Calculated properties

the reaction Ru(Me-amd)* + O* → Ru* + CH3NC(CH3)(O)NCH3* on Ru(10-11), Me-amd: N,N'-dimethylacetamidinate
functional: harmonic transition-state theory on r2SCAN+rVV10//rev-vdW-DF2
remark: the same calculation in rev-vdW-DF2 missed its lab check on barriers
base-10 logarithm of the per-site forward rate constant in s⁻¹ at 200 °C and unit coverages: -12.0
base-10 logarithm of the per-site forward rate constant in s⁻¹ at 300 °C and unit coverages: -7.6
base-10 logarithm of the per-site forward rate constant in s⁻¹ at 400 °C and unit coverages: -4.5
log10 of the reverse rate constant in s⁻¹ at 300 °C, per site at unit coverages: 1.3

CH$_{3}$CH* → CH$_{2}$CH* + H* on the Si-terminated tetragonal WSi$_{2}$(112) surface
functional: harmonic transition-state theory on optB88-vdW//rev-vdW-DF2
remark: the same calculation in rev-vdW-DF2 missed its lab check on barriers; the surface itself rearranges
log10(k$_{f}$/s⁻¹) at 200 °C: 2.2
log10(k$_{f}$/s⁻¹) at 300 °C: 4.1
log10(k$_{f}$/s⁻¹) at 400 °C: 5.4

Si* + MoF$_{6}$* → SiF* + MoF$_{5}$* on Si-terminated tetragonal MoSi$_{2}$(112)
functional: harmonic transition-state theory on rev-vdW-DF2
remark: this method missed its lab check on barriers; the surface itself rearranges; a lower path, on which other bonds change too, may exist; only an estimate, as no saddle converged
base-10 logarithm of the per-site forward rate constant in s⁻¹ at 200 °C and unit coverages: -14.4
base-10 logarithm of the per-site forward rate constant in s⁻¹ at 300 °C and unit coverages: -9.9
base-10 logarithm of the per-site forward rate constant in s⁻¹ at 400 °C and unit coverages: -6.7
log10 of the reverse rate constant in s⁻¹ at 300 °C, per site at unit coverages: -13.6

the reaction BH3* + I* → BH2* + HI* on Mo(321)
functional: harmonic transition-state theory on rev-vdW-DF2
remark: this method missed its lab check on barriers
base-10 logarithm of the per-site forward rate constant in s⁻¹ at 200 °C and unit coverages: -12.9
base-10 logarithm of the per-site forward rate constant in s⁻¹ at 300 °C and unit coverages: -8.2
base-10 logarithm of the per-site forward rate constant in s⁻¹ at 400 °C and unit coverages: -4.9
log10 of the reverse rate constant in s⁻¹ at 300 °C, per site at unit coverages: 7.1

Al(CH$_{3}$)$_{3}$Cl(ads) → Al(CH$_{3}$)$_{3}$(ads) + Cl(ads) on the Rh(111) surface
functional: harmonic transition-state theory on optB88-vdW//rev-vdW-DF2
remark: the same calculation in rev-vdW-DF2 missed its lab check on barriers; a pose with a barely broken bond is lower; an earlier saddle may be higher; the saddle is mainly another motion than the bond's breaking; further bonds break past the saddle
log10(k$_{f}$/s⁻¹) at 200 °C: 9.1
log10(k$_{f}$/s⁻¹) at 300 °C: 9.8
log10(k$_{f}$/s⁻¹) at 400 °C: 10.2

the reaction Al(N(CH3)2)(C2H5)2* → Al(C2H5)2* + N(CH3)2* on Al-terminated Al3Ti(110)
functional: harmonic transition-state theory on optB88-vdW//rev-vdW-DF2
remark: the same calculation in rev-vdW-DF2 missed its lab check on barriers
log10(k$_{f}$/s⁻¹) at 200 °C: 2.6
log10(k$_{f}$/s⁻¹) at 300 °C: 4.5
log10(k$_{f}$/s⁻¹) at 400 °C: 5.8
log10 of the reverse rate constant in s⁻¹ at 300 °C, per site at unit coverages: 4.3
common logarithm of the reaction probability per molecule striking the surface from the gas at 300 °C: 0.0

CHNH(ads) → HCN(ads) + H(ads) on the Cu(111) surface
functional: harmonic transition-state theory on optB88-vdW//rev-vdW-DF2
remark: the same calculation in rev-vdW-DF2 missed its lab check on barriers
log10(k$_{f}$/s⁻¹) at 200 °C: 1.4
log10(k$_{f}$/s⁻¹) at 300 °C: 3.6
log10(k$_{f}$/s⁻¹) at 400 °C: 5.2
log10 of the reverse rate constant in s⁻¹ at 300 °C, per site at unit coverages: 3.5

HCOOH* + F* → HCOO* + HF* on Ir(211)
functional: harmonic transition-state theory on optB88-vdW//rev-vdW-DF2
remark: the same calculation in rev-vdW-DF2 missed its lab check on barriers; a lower minimum lies just before the saddle; the saddle is mainly another motion than the bond's breaking
base-10 logarithm of the per-site forward rate constant in s⁻¹ at 200 °C and unit coverages: 12.0
base-10 logarithm of the per-site forward rate constant in s⁻¹ at 300 °C and unit coverages: 12.1
base-10 logarithm of the per-site forward rate constant in s⁻¹ at 400 °C and unit coverages: 12.1

reaction Al(CH3)3* → Al(CH3)2* + CH3* on Al-terminated θ-CuAl2(001) precovered with 1.6 hfac per nm², 1.83 nm² cell, hfac: hexafluoroacetylacetonate
functional: harmonic transition-state theory on rev-vdW-DF2
remark: this method missed its lab check on clean surfaces' barriers; the surface itself rearranges; the barrier may be far too high, as the path may not begin at the reactant's lowest pose; the layer rearranges into a higher form than its reference, and a lower one may exist; may be too fast, as any rise to the separated fragments isn't counted
log10(k$_{f}$/s⁻¹) at 200 °C: 7.8
log10(k$_{f}$/s⁻¹) at 300 °C: 8.4
log10(k$_{f}$/s⁻¹) at 400 °C: 8.8

the reaction Ta((CH3)3CN)(N(CH3)2)3* → Ta((CH3)3CN)(N(CH3)2)2* + N(CH3)2* on Al-terminated Al3Ta(110)
functional: harmonic transition-state theory on optB88-vdW//rev-vdW-DF2
remark: the same calculation in rev-vdW-DF2 missed its lab check on barriers
log10(k$_{f}$/s⁻¹) at 200 °C: 7.4
log10(k$_{f}$/s⁻¹) at 300 °C: 8.5
log10(k$_{f}$/s⁻¹) at 400 °C: 9.3
log10 of the reverse rate constant in s⁻¹ at 300 °C, per site at unit coverages: 1.4
common logarithm of the reaction probability per molecule striking the surface from the gas at 300 °C: 0.0

reaction Mo((CH3)3CN)(N(CH3)2)* → Mo((CH3)3CN)* + N(CH3)2* on Mo/N-terminated β-Mo2N(001)
functional: harmonic transition-state theory on rev-vdW-DF2
remark: this method missed its lab check on barriers; the program warned about an electronic state
log10(k$_{f}$/s⁻¹) at 200 °C: -0.5
log10(k$_{f}$/s⁻¹) at 300 °C: 1.8
log10(k$_{f}$/s⁻¹) at 400 °C: 3.5
log10 of the reverse rate constant in s⁻¹ at 300 °C, per site at unit coverages: 11.5

dissociation of adsorbed SiH$_{2}$SiH$_{2}$ into 2 adsorbed SiH$_{2}$ on the Co/Si-terminated CoSi(100) surface
functional: harmonic transition-state theory on r2SCAN+rVV10//rev-vdW-DF2
remark: the same calculation in rev-vdW-DF2 missed its lab check on barriers; the saddle has no imaginary mode on a rigid slab; the slab's lower magnetic state isn't used
log10(k$_{f}$/s⁻¹) at 200 °C: 5.1
log10(k$_{f}$/s⁻¹) at 300 °C: 6.5
log10(k$_{f}$/s⁻¹) at 400 °C: 7.5
log10 of the reverse rate constant in s⁻¹ at 300 °C, per site at unit coverages: 7.4

the reaction CH2CCH* → CH2C* + CH* on Al/Rh-terminated RhAl(110)
functional: harmonic transition-state theory on r2SCAN+rVV10//rev-vdW-DF2
remark: the same calculation in rev-vdW-DF2 missed its lab check on barriers
log10(k$_{f}$/s⁻¹) at 200 °C: -6.5
log10(k$_{f}$/s⁻¹) at 300 °C: -3.0
log10(k$_{f}$/s⁻¹) at 400 °C: -0.6
log10 of the reverse rate constant in s⁻¹ at 300 °C, per site at unit coverages: 6.9

the reaction Nb(N(CH3)2)* → Nb* + N(CH3)2* on Si-terminated NbSi2(10-12)
functional: harmonic transition-state theory on RPBE//rev-vdW-DF2
log10(k$_{f}$/s⁻¹) at 200 °C: -2.1
log10(k$_{f}$/s⁻¹) at 300 °C: 0.3
log10(k$_{f}$/s⁻¹) at 400 °C: 2.0

H elimination from adsorbed cyclo[C(CH$_{2}$CH$_{3}$)CH$_{2}$CH$_{2}$CH$_{2}$CH$_{2}$] to adsorbed cyclo[C(CH$_{2}$CH$_{3}$)CH$_{2}$CH$_{2}$CH$_{2}$CH] plus adsorbed H on the Si-terminated CoSi$_{2}$(111) surface
functional: harmonic transition-state theory on rev-vdW-DF2
remark: this method missed its lab check on barriers
log10(k$_{f}$/s⁻¹) at 200 °C: 4.0
log10(k$_{f}$/s⁻¹) at 300 °C: 5.7
log10(k$_{f}$/s⁻¹) at 400 °C: 6.9
log10 of the reverse rate constant in s⁻¹ at 300 °C, per site at unit coverages: 5.8

Co–F bond scission of CoF* to Co* + F* over Co(0001)
functional: harmonic transition-state theory on optB88-vdW//rev-vdW-DF2
remark: the same calculation in rev-vdW-DF2 missed its lab check on barriers
log10(k$_{f}$/s⁻¹) at 200 °C: 5.5
log10(k$_{f}$/s⁻¹) at 300 °C: 6.6
log10(k$_{f}$/s⁻¹) at 400 °C: 7.5
log10 of the reverse rate constant in s⁻¹ at 300 °C, per site at unit coverages: 10.1

CH$_{3}$CH(CH$_{2}$)NCHCNCCH$_{2}$* → CH$_{3}$CH(CH$_{2}$)NCHCNC* + CH$_{2}$* over Ni-terminated δ-Ni$_{2}$Si (100) (b < a < c)
functional: harmonic transition-state theory on optB88-vdW//rev-vdW-DF2
remark: the same calculation in rev-vdW-DF2 missed its lab check on barriers
log10(k$_{f}$/s⁻¹) at 200 °C: -1.8
log10(k$_{f}$/s⁻¹) at 300 °C: 0.8
log10(k$_{f}$/s⁻¹) at 400 °C: 2.6
log10 of the reverse rate constant in s⁻¹ at 300 °C, per site at unit coverages: 3.3

CH$_{2}$C* → CHC* + H* on the Si-terminated Mo$_{3}$Si(110) surface
functional: harmonic transition-state theory on r2SCAN+rVV10//rev-vdW-DF2
remark: the same calculation in rev-vdW-DF2 missed its lab check on barriers
log10(k$_{f}$/s⁻¹) at 200 °C: 2.5
log10(k$_{f}$/s⁻¹) at 300 °C: 4.3
log10(k$_{f}$/s⁻¹) at 400 °C: 5.6
log10 of the reverse rate constant in s⁻¹ at 300 °C, per site at unit coverages: 8.4

reaction NH2* + NH* → NH3* + N* on N/Ti-terminated TiN(100)
functional: harmonic transition-state theory on rev-vdW-DF2
remark: this method missed its lab check on barriers
base-10 logarithm of the per-site forward rate constant in s⁻¹ at 200 °C and unit coverages: 3.1
base-10 logarithm of the per-site forward rate constant in s⁻¹ at 300 °C and unit coverages: 4.5
base-10 logarithm of the per-site forward rate constant in s⁻¹ at 400 °C and unit coverages: 5.5

reaction Ru(chd)(CO)* → Ru(CO)* + chd* on Al-terminated RuAl(100), chd: 1,3-cyclohexadiene
functional: harmonic transition-state theory on RPBE//rev-vdW-DF2
remark: only an estimate, as no saddle converged
log10(k$_{f}$/s⁻¹) at 200 °C: -2.1
log10(k$_{f}$/s⁻¹) at 300 °C: 0.8
log10(k$_{f}$/s⁻¹) at 400 °C: 2.8
log10 of the reverse rate constant in s⁻¹ at 300 °C, per site at unit coverages: 4.1